When a neutral native Hf interstitial in rhombohedral HfAs [R3m] (in the hafnium-rich limit, using a cell of 28 atoms) is calculated with DFT-PBEsol, the energy of formation is 3.92 eV.
We ran DFT-r2SCAN on the (10-10) facet of trigonal Pt3SeTe5 [P31m] (thickness t = 18.1 Å) and found that its surface formation energy is 0.80 J/m².
We ran DFT-PBEsol on a neutral missing Ti atom (14-fold site) in tetragonal Ti3RuPd4 [P4/mmm] (32-atom supercell, referenced to the pure elements) and found that its energy of formation is 3.53 eV.
We ran DFT-HSE06 on tetragonal YScZnIn [P42/mmc] and found that its incompressibility is 67 GPa.